Calculated properties

Ir$_{2}$ZnZr$_{2}$ (Immm, no. 71), (001) slab by DFT-r2SCAN => E$_{surf}$ 1.98 J/m²
GaLaZn (P6$_{3}$/mmc, no. 194) by DFT-PBEsol => calculated energy gap 0.00 eV
ClV⁺ in strained 3C-SiC (ε = (+0.5, −0.5, +0.5)%) by r2SCAN => zero-phonon line (ZPL) 1.103 eV, Huang-Rhys factor S 3.53, spontaneous emission lifetime 54.2 ns
HgICl (Pmmn) by DFT-HSE06 => calculated direct gap E$_{g}$^dir 1.83 eV
Rh$_{2}$Si$_{2}$U (I4/mmm, no. 139) by DFT-r2SCAN => theoretical density 10.11 g/cm³, signed distance to the hull of all other phases (positive above) -110 meV atom⁻¹, energy of cohesion 6.11 eV/atom, total density of states (TDOS) at E$_{F}$ 0.57 per eV per atom
B$_{3}$IrS$_{3}$ (Cmc2$_{1}$, no. 36), (110) slab by DFT-r2SCAN => E$_{surf}$ 1.01 J/m²
Ba$_{2}$O$_{5}$Sc$_{2}$ (Ima2, no. 46) by DFT-r2SCAN => net magnetic moment μ 0.00 μB per atom
RhSm (Pm-3m, no. 221), (211) slab by DFT-PBE => work function Φ 3.00 eV
lithium oxychloride (R-3m, no. 166) by DFT-r2SCAN => formation enthalpy -1.88 eV/atom
Br$_{3}$ClK$_{2}$Sr (Pnnm, no. 58) by DFT-r2SCAN => theoretical density 2.93 g/cm³, signed distance to the hull of all other phases (positive above) 19 meV atom⁻¹, energy of cohesion 3.51 eV/atom
orthorhombic mercuric oxide by DFT-r2SCAN => calculated direct gap E$_{g}$^dir 1.96 eV
double perovskite Cs$_2$NaScBr$_6$ (#225) by DFT-r2SCAN => energy gain upon hole self-trapping 0.68 eV, position of the hole polaron level relative to the valence band edge 2.15 eV